Calculated properties

crystal  symmetry  case  theory  result
Zn2LaSrSi2  P-3m1  (0001) in-plane biaxial strain of +2.25%  sX-LDA  theoretical band gap 0.00 eV
Bi2AcLi2Na  P-3m1  cell parameters taken from NaLi2AcSb2  PET-OMat-S (machine-learned potential)  elastic constant C44 32.02 GPa; Poisson's ratio (Hill average) 0.217; longitudinal speed of sound in a polycrystal 3.319 km/s; transverse speed of sound in a polycrystal 1.994 km/s; elastic Debye temperature 221.5 K